First-principles data

Q: What does GGA-PBE give for MgHgS2 (space group R3m)?
A: The lattice constant a is 4.144 Å and the unit-cell edge length c is 20.11 Å.

Task: estimate the PBE+D3(BJ) result for a two-dimensional structure of hafnium platinum selenide HfPt<sub>2</sub>Se<sub>6</sub> (space group C2/m) (2L).
Answer: electron affinity χ 4.62 eV

Q: What does GGA-PBEsol give for a neutral Ni vacancy in Zr3Ni3Sb4 (space group I-43d) (40-atom cell)?
A: The avg. 1NN radial relaxation around the defect (+ outward, − inward) is -0.058 Å and the maximum change in position of a host atom is 0.088 Å.

Q: What does r²SCAN give for P substituting for Ge in WGe (space group P213) (12.5% P)?
A: The lattice constant a is 4.954 Å, the avg. dopant–NN distance (13 neighbors) is 2.825 Å and the lattice volume change on a per-atom basis is -0.979 %.

Task: estimate the GGA-PBEsol result for a two-dimensional structure of NbWS<sub>2</sub>Te<sub>2</sub> (remark: doubtful).
Answer: workfunction 4.86 eV

Task: estimate the PET-OMat-S (machine-learned potential) result for a neutral Ga-on-Sb antisite (site 1 of 3) in Ga2Al2AsSb3 (space group Pm) (32-atom cell, from the pure elements).
Answer: ΔE<sub>f</sub> 1.49 eV

Task: estimate the SCAN result for intermetallic CuPdSn<sub>8</sub> (space group C222) (remark: doubtful: it includes the strain energy of another functional's geometry).
Answer: E<sub>f</sub> -0.06 eV/atom

Task: estimate the HSE06+D3(BJ) result for Al<sub>3</sub>PAsSb (space group P3m1).
Answer: calculated E<sub>g</sub> (direct) 1.377 eV